Simulation summary

formula; symmetry; case; theory; remark; surface energy σ [J m⁻²]
rhombohedral NbTa₆ (112̄0) surface; R3̄; 12.3 Å film; HSE; doubtful: it includes the strain energy of another functional's geometry; 2.89